Simulation summary

formula  symmetry  system  functional  remark  result
TaMoAs2(10-10) surface  P-3m1  thickness t = 8.6 Å  r²SCAN  -  surface energy 1.5 J/m2
Ti2V5W5  P3m1  -  WC  -  density of states within about 0.4 eV of the Fermi level 1.209 states/eV per atom
MgRuGa  -  (100) film, thickness t ≈ 10 Å (ordered-cell indices)  HSE  -  density of states within about 0.2 eV of the Fermi level 0.317 states/eV per atom
YMn2Al2C  P4/mmm  Ge-on-C substitution, on 1 of 4 sublattice sites  PET-OMat-S (machine-learned potential)  -  substitution energy 0.3 eV
Ba2Pd4GaSb3  P-4m2  neutral vacancy on the Sb sublattice (4-fold site), 30 atoms per supercell  r2SCAN+SOC  -  density of states within about 0.4 eV of the Fermi level 0.563 states/eV per atom
ScRuIn(10-10) surface  P-62m  thickness t = 4.4 Å  MS1  doubtful: it includes the strain energy of another functional's geometry  surface energy 1.4 J/m2
MgCoGe(100) surface  P4/nmm  thickness t = 13.4 Å  MACE-MPA-0 (machine-learned potential)  -  surface energy 1.2 J/m2
SnGeSe2  -  sheet  SG4  -  electron affinity 3.4 eV